First-principles data

According to rev-vdW-DF2, the reaction IrCp(CO)2* → Ir(CO)2* + (Cp)* on Ir(111) precovered with 5.6 CO per nm² (supercell area of 1.61 nm²) has an iridium-carbon distance in the activated complex (bond being broken) of 2.44 Å, a ν_imag of the transition state (magnitude, slab frozen) of 193 cm⁻¹, a total net Bader charge of the adsorbed species in the TS geometry of -0.15 e and a ZPE correction to the forward barrier of -0.04 eV.